Within PBEsol ΔSCF on r2SCAN+rVV10 geometries, a surface N atom (bonded to 5 Ta, and to Si of the adsorbate; 0.5 Å below the adsorbate-free surface's top heavy atom) beside intact adsorbed trisilylamine on TaN(100) (cubic, clean, distorted) (adsorption density 0.65 nm⁻²) (remark: its lab check passed, but had no case like this; the thin slab distorts; the surface is metastable, as it has a lower form; the slab is probably too thin, so it may be 0.4 eV off; at best metastable, as a reacted form is lower; a bond of the surface opens) is found to have a BE(N 1s) relative to the Fermi edge with single-line experimental calibration of 398.21 eV and a N 1s relative binding energy (substrate line set to zero) of -0.43 eV.

Within PBE0-D3(BJ)//ωB97X-D3(BJ), the gas-phase dissociative electron attachment e⁻ + Ti(NMe2)3(O2CH) → Ti(NMe2)3 + O2CH⁻ (remark: not checked against measurements) is found to have a thermodynamic threshold energy at 0 K of 1.45 eV.

A C atom (in C3H9Si; bonded to 3 H and Si) of reacted SiHMe3 (split into C3H9Si (on Ta) and H (on Ta)) on bare (110)-oriented tantalum surface (adsorption density 0.81 nm⁻²) was studied in r2SCAN ΔSCF on r2SCAN+rVV10 geometries (remark: not checked against measurements; other products may be lower), where its core-level C 1s binding-energy shift (relative to C bonded to 3 H and Si in gaseous SiHMe3, after adding the adsorbate-free surface's work function) equals -1.21 eV, its initial-state part of the C 1s shift (relative to C bonded to 3 H and Si in gaseous SiHMe3, after adding the adsorbate-free surface's work function) equals 1.11 eV and its final-state (screening) part of the C 1s shift (relative to C bonded to 3 H and Si in gaseous SiHMe3, after adding the adsorbate-free surface's work function) equals -2.32 eV.

Within HSE06 on r2SCAN geometries, an O atom (bonded to 3 Ga at 1.85 to 2.10 Å) in amorphous gallium-zinc oxide (2:1 Ga:Zn) (quenched, defect-free, sample ID 5) (remark: such values missed their lab check; a learned potential made the glass) is found to have a ¹⁷O NMR quadrupolar coupling parameter C_Q of 5.52 MHz.

A complex of a H interstitial defect and a C-for-Si substitution (Hᵢ–C_{Si}) in α-quartz silicon(IV) oxide (overall spin moment 1 μB when the defect charge is 0, 0 μB when it is -1, metastable arrangement when it is 0) was studied in DD-r2SCAN + one-dimensional multiphonon theory with HSE06 coupling (remark: one charge is never the lowest (negative U); such values missed their lab check badly, and real capture can be far faster), where its direct NMP electron capture cross section, 300 K, charge state 0 equals 7.6e-16 cm².

Within r2SCAN meta-GGA, a Mn-for-Zr substitution (MnZr) in orthorhombic lead(II) zirconate (Pbam) is found to have a Mn local moment for q = -1 (PAW sphere) of 3.71 Bohr magnetons and a Mn local moment for q = -2 (PAW sphere) of 4.49 Bohr magnetons.

Within LAK on r2SCAN geometries, a Ga atom (bonded to 5 O; 2.94 Å from the defect) at an O vacancy with one H 2.3 Å away (charge -1; as H on metal; the missing O was bonded to 2 In and 1 Zn; the metals nearest to the vacant site are In at 1.6 Å, In at 1.8 Å, Zn at 2.3 Å, Zn at 2.8 Å and Zn at 3.3 Å) in a-InGaZnO (In:Ga:Zn = 2:1:2) (remark: such values missed their lab check; a learned potential made the glass; metals trap two of the electrons, and in HSE06 such forms are almost never as stable as charge +1) is found to have a quadrupole interaction constant C_Q of the ⁷¹Ga nucleus of -20.3 MHz.

Within PBEsol on HSE06 geometries, a complex of a Hf-for-Ga substitution and a Be-for-Ga substitution (HfGa–BeGa) in β-gallium sesquioxide (charge +1, spin 1/2, on the Ga site with 4 O at a mean 1.84 Å and the Ga site with 6 O at a mean 2.00 Å, about C1 symmetry, nucleus: Ga with 6 O at 1.91 to 2.11 Å, 2.11 Å from the atom with the most spin) is found to have a CQ(⁶⁹Ga) of 18.4 MHz and a local spin population from Voronoi analysis of -0.006 electrons.

An F atom (bonded to Zn of the surface) of reacted ClF3 (split into ClF2 (on O and Zn) and F (on Zn)) on hydroxylated wurtzite ZnO(0001) with a bridging OH density of 5.6 × 10¹⁴ cm⁻² (adsorption density 0.92 nm⁻²) was studied in r2SCAN on r2SCAN+rVV10 geometries (remark: the slab has an unscreened polarization field; other products may be lower), where its atoms-in-molecules (AIM) charge on F in the ground state equals -0.79 e, its q_Bader(F) with the core hole (hole charge included) equals -0.05 e and its number of electrons gained by the adsorbate on core-hole formation from Bader analysis, which overestimates the charge transfer equals 0.25.

Within r2SCAN ΔSCF, C on As's site next to Se on As's site in zinc-blende GaAs (F-43m) (charge 0, atom: Ga with 1 C at 2.02 Å, 2 As at 2.49 Å and 1 Se at 2.69 Å, 2.0 Å from the defect) (remark: such values missed their lab check, which had only other elements; one k-point can split like atoms by about 0.3 eV) is found to have a Ga 2p core-level shift relative to the perfect crystal of 0.24 eV, an initial-state contribution to the Ga 2p core-level shift relative to the perfect crystal of 0.12 eV and a final-state relaxation contribution to the Ga 2p BE shift from the perfect-lattice value of 0.12 eV.

Within HSE06 hybrid DFT, a complex of a Si-for-Hf substitution and an Al-for-Zr substitution (SiHf–AlZr) in ordered Hf₀.₅Zr₀.₅O₂ (Pc) (polar orthorhombic phase, Hf and Zr in alternate (001) planes, charge 0, spin 1/2, about C1 symmetry, nucleus: Si with 6 O at 1.74 to 1.86 Å, part of the defect, 1.79 Å from the atom with the most spin) (remark: a lower, rearranged state exists; the isotropic part lacks core polarization) is found to have a smallest-magnitude principal value of the ²⁹Si hyperfine tensor of 30.2 MHz, a ²⁹Si A-tensor principal component of second-largest magnitude of 31.6 MHz and a ²⁹Si principal hyperfine coupling constant of largest magnitude of 32.2 MHz.

Within HSE06 on r2SCAN geometries, a Ga atom (bonded to 5 O; 3.51 Å from the defect) at an O vacancy with one H 3.5 Å away (charge -1; as H on metal; the missing O was bonded to 1 In and 3 Zn; the metals nearest to the vacant site are In at 1.6 Å, In at 1.8 Å, Zn at 2.0 Å, Zn at 3.6 Å and In at 3.9 Å) in amorphous InGaZnO4 (cooled at 270 K/ps) (remark: such values missed their lab check; a learned potential made the glass; metals trap two of the electrons, and in HSE06 such forms are almost never as stable as charge +1; includes a lasting rearrangement of the glass) is found to have a quadrupole interaction constant C_Q of the ⁷¹Ga nucleus of -18.0 MHz.

A complex of a missing Ga atom and a Be-for-Ga substitution (VGa–BeGa) in alpha-gallium mononitride (ground-state structure at each charge state q) was studied in HSE06 hybrid DFT (remark: the spin is unsure; not checked against measurements), where its hydrostatic strain-induced shift in formation energy for charge state q = -1 at ΔV/V = -1.5%, with EF at the valence band maximum equals -74 meV, its hydrostatic strain-induced shift in formation energy for charge state q = -1 at ΔV/V = +1.5%, with EF at the valence band maximum equals 49 meV, its strain-induced shift in formation energy under -2% in-plane biaxial strain on (001), q = -1, EF = E_VBM equals -262 meV, its strain-induced shift in formation energy under +2% in-plane biaxial strain on (001), q = -1, EF = E_VBM equals -62 meV, its formation energy at -1% strain under [100] uniaxial stress relative to the unstrained crystal, charge state -1, energetically most favourable orientation, Fermi level at the valence band maximum equals -88 meV and its formation energy at +1% strain under [100] uniaxial stress relative to the unstrained crystal, charge state -1, energetically most favourable orientation, Fermi level at the valence band maximum equals -34 meV.

Within PBEsol ΔSCF on r2SCAN geometries, a complex of a Ti-for-Si substitution and a P-for-C substitution (TiSi–PC) in 4H-carborundum (P6₃mc) (4H polytype, charge +1, on the C site with 4 Si at 1.89 Å and the Si site with 4 C at 1.88 to 1.89 Å, atom: C with 3 Si at 1.85 to 1.88 Å and 1 Ti at 1.98 Å, 2.0 Å from the defect) (remark: such values missed their lab check) is found to have a C 1s core-level shift relative to the same site in the perfect crystal of -0.14 eV and a C 1s binding energy minus its site-averaged value in the defect-free lattice of -0.16 eV.

Ba on Hf's site next to Nb on Hf's site in monoclinic HfO2 (P21/c) (charge -2, spin 1/2, about C1 symmetry, nucleus: O with 1 Nb at 1.92 Å, 1 Hf at 1.98 Å and 1 Ba at 2.37 Å, 1.92 Å from the atom with the most spin) was studied in r2SCAN on HSE06 geometries, where its ¹⁷O quadrupole coupling constant equals 2.75 MHz and its local spin population from Voronoi analysis equals 0.004 electrons.

Within HSE06 ΔSCF on r2SCAN+rVV10 geometries, a Cl atom (bonded to Ta; accepting 2 H bonds from O; one of 3 alike) of intact adsorbed TaCl5 on hydroxylated monoclinic ZrO₂(-111) surface (4.5 bridging OH/nm²) (adsorption density 0.75 nm⁻²) (remark: its lab check passed, but had no case like this; a bond of the surface opens) is found to have a Cl 2p3/2 binding energy (referenced to the vacuum level of the adsorbate-free surface, calibrated to one measured line) of 203.72 eV.

Within DFT (PBEsol), the band of the Si-Cl stretch of Cl bonded to Si (2 modes per cell) at the reacting site after the step SiH2Cl2(g) → SiH2Cl* + Cl* (at two neighbouring top atoms (bare Si and bare Si)) on otherwise H-saturated Si(111) surface (computational cell 1.2 nm² in area) (remark: the product may have lower forms) is found to have an intensity-weighted centroid of the harmonic frequencies of 529 cm^-1.

The removal of one surface atom as SiF3(g) on initially bare Si0.5Ge0.5(100), with buckled dimers (p(2×2)), after adsorbing 6.5 HF per nm² (1.23 nm² cell) was studied in r2SCAN+rVV10 (remark: not checked against measurements; a rebuilt layer, which a real surface needn't reach; an upper bound; one random arrangement of the alloy), where its removal energy at the easiest site found, with any ligands taken from the surface equals 3.06 eV.

An O atom (bonded to 2 In and 2 Zn; 3.45 Å from the defect) at an O vacancy with one H 2.0 Å away (charge -1; as H on metal; the missing O was bonded to 1 In, 1 Ga and 1 Zn; the metals nearest to the vacant site are Zn at 1.6 Å, Ga at 1.7 Å, In at 2.3 Å, Zn at 3.4 Å and In at 3.4 Å) in a-InGaZnO (In:Ga:Zn = 5:1:6) was studied in HSE06 on r2SCAN geometries (remark: such values missed their lab check; a learned potential made the glass; it may ionize in a larger cell; metals trap two of the electrons, and in HSE06 such forms are almost never as stable as charge +1), where its ¹⁷O NMR quadrupolar coupling parameter C_Q equals 2.56 MHz.

A Re-for-vanadium substitution (Re_{V}) in hexagonal vanadium(III) nitride (P-6m2) was studied in RPBE on r2SCAN geometries (remark: not checked against measurements), where its dissolution energy of Re with elemental bulk Re and V as reference states equals 2.04 eV.

Within PBE0-D3(BJ) on r2SCAN+rVV10 geometries, the reaction Si-O + NH3 → Si-NH2 + H-O of one molecule with one Si-O bond in TiSi₂O₆ (amorphous) (reaction at Si in 4-fold O coordination, cleaving a representative 1.6 Å bond to O that is linked to 1 Si and 2 Ti at 100° and 151° to the cleaved bond) (remark: barely checked against measurements; a learned potential made the glass; other bonds change too; probably about 0.2 eV too low, to judge by coupled cluster on molecules; the search is unsure in glasses with a metal; the attacked bond doesn't fully break; includes a lasting rearrangement of the glass) is found to have a saddle-point energy (isolated molecule + pristine glass taken as zero) of 1.90 eV.

the reaction 1/2 Al(C2H5)3(g) + 1/2 [Cu(Me-amd)]2(g) → Cu(s) + 1/2 Al(Me-amd)(C2H5)2(g) + 1/2 HMe-amd(g) + 1/2 C2H4(g) (HMe-amd: N,N'-dimethylacetamidine, Me-amd: N,N'-dimethylacetamidinate) was studied in r2SCAN+rVV10//rev-vdW-DF2 (remark: this method missed its lab check, putting depositions too far uphill), where its ΔEel for the reaction equals -1.08 eV, its Gibbs free energy of reaction at 200 °C and 1 bar partial pressure of each gas equals -1.50 eV, its Gibbs free energy of reaction at 300 °C and 1 bar partial pressure of each gas equals -1.59 eV and its Gibbs free energy of reaction at 400 °C and 1 bar partial pressure of each gas equals -1.67 eV.

the gas-phase protolysis NbH3Cp2 + HCl → NbH3CpCl + CpH was studied in PBE0-D3(BJ) on a saddle from the learned potential OrbMol-v2 (remark: not checked against measurements; DFT didn't confirm this saddle), where its Eel(TS) − ΣE_el(isolated reactants) for the singlet path equals 164.3 kJ mol⁻¹.

H₂O* + I* → HI* + OH* on Al-terminated NiAl(100) was studied in RPBE//rev-vdW-DF2 (remark: a lower minimum lies just before the saddle; no saddle was found on the path), where its forward barrier on the proposed reaction coordinate, measured from the reactants adsorbed apart from each other equals 0.86 eV.

Within harmonic transition-state theory on r2SCAN+rVV10//rev-vdW-DF2, the reaction Co(CH3CH(CH2)CH3)(tmeda)Cl* → Co(tmeda)Cl* + CH3CH(CH2)CH3* on Al/Co-terminated CoAl(110) (tmeda: tetramethylethylenediamine) (remark: the same calculation in rev-vdW-DF2 missed its lab check on barriers; a bond is so stretched that an adsorbate may be little more than its pieces; the energy of spin polarization is rev-vdW-DF2's; may be too high, as its change with spin is borrowed; no saddle was found on the path; the slab's lower magnetic state isn't used; further bonds break past the saddle) is found to have a log10 k_fwd (s⁻¹) at 200 °C of 13.0, a log10 k_fwd (s⁻¹) at 300 °C of 13.1 and a log10 k_fwd (s⁻¹) at 400 °C of 13.1.

Within r2SCAN meta-GGA, the recoil ejection of O from the surface of reconstructed F-terminated a-Al₂O₃ surface (O atom 1.41 Å below the topmost atom, with 3 O-Al bonds to the surface, recoil along the outward surface normal, 1.11 nm² cell, 0 K) (remark: a learned potential made the glass) is found to have a ⟨d(O-Al)⟩ to the surface before the kick of 1.80 Å, a q_Bader of the kicked O (before the kick) of -1.65 e and a mean Bader charge on the bonded Al neighbors before the kick of 2.49 e.

Within r2SCAN ΔSCF, a complex of a Mg-for-In substitution and a Hf-for-In substitution (MgIn–HfIn) in bixbyite diindium trioxide (Ia-3) (charge 0, on the In site with 6 O at 2.13 to 2.23 Å and the In site with 6 O at 2.18 Å, atom: Hf with 6 O at 2.04 to 2.18 Å, part of the defect) (remark: such values missed their lab check, which had only other elements; the frozen core may make Hf's shifts 10 to 20% too large) is found to have a Hf 4f binding energy minus that of hafnium substituting for indium in charge state +1 of -0.44 eV, an initial-state component of the Hf 4f XPS chemical shift, referenced to hafnium substituting for indium in the +1 charge state of -0.45 eV and a final-state relaxation contribution to the Hf 4f BE shift (reference: Hf on the In sublattice at charge +1) of 0.01 eV.

the reaction Cu(cyclo[CCH2CH2CHCHCH2CH2CH])* → Cu* + cyclo[CCH2CH2CHCHCH2CH2CH]* on Al/Cu-terminated θ-CuAl2(101) was studied in harmonic transition-state theory on rev-vdW-DF2 (remark: this method missed its lab check on barriers; the saddle has no imaginary mode on a rigid slab; the saddle is mainly another motion than the bond's breaking), where its log10 k_fwd (s⁻¹) at 200 °C equals 9.3, its log10 k_fwd (s⁻¹) at 300 °C equals 9.7, its log10 k_fwd (s⁻¹) at 400 °C equals 10.1 and its log10 of the reverse rate constant in s⁻¹ at 300 °C, per site at unit coverages equals 8.5.

a shorted capacitor of wurtzite Al0.67Sc0.33N (0001) on Pt(111) and under W(110) (8 cation planes thick, ordered alloy with zigzag chains of the rarer cation, fcc Pt and bcc W strained to fit the film, abrupt single-domain model) was studied in LDA on r2SCAN+rVV10 geometries (remark: not checked against measurements; an electrode reconstructed), where its interface-averaged electron Schottky barrier in the up-polarized state minus that in the down-polarized state equals -0.01 eV and its excess energy of the P↑ state over the P↓ state equals 1.85 J/m^2.

Within r2SCAN-D4//ωB97X-D3(BJ), the gas-phase dissociative ionization e⁻ + BH2(NMe2) → BH2 + NMe2⁺ (rearranged) + 2 e⁻ (remark: not checked against measurements) is found to have a thermodynamic threshold energy at 0 K of 11.31 eV.

Within HSE06 on r2SCAN geometries, an O atom (bonded to 3 In and 1 Ga; 3.89 Å from the defect) at an O vacancy holding one H (charge +1; as H on metal; the missing O was bonded to 3 In and 1 Ga; nearest metals In at 2.0 Å, In at 2.1 Å, Ga at 2.1 Å, In at 2.7 Å and Ga at 3.7 Å) in amorphous indium-gallium oxide (3:1 In:Ga) (remark: such values missed their lab check; a learned potential made the glass) is found to have a ¹⁷O NMR quadrupolar coupling parameter C_Q of 1.51 MHz.

gaseous Ti(SH) (name: (sulfanyl)titanium) was studied in binary-encounter-Bethe (BEB) theory on G0W0 levels//ωB97X-D3(BJ) (remark: not checked against measurements), where its total ionization cross section at an incident electron energy of 50 eV equals 9.94 Å², its total ionization cross section at an incident electron energy of 70 eV equals 9.90 Å², its total ionization cross section at an incident electron energy of 100 eV equals 9.26 Å², its total ionization cross section at an incident electron energy of 200 eV equals 7.04 Å², its total ionization cross section at an incident electron energy of 500 eV equals 4.04 Å² and its total ionization cross section at an incident electron energy of 1000 eV equals 2.43 Å².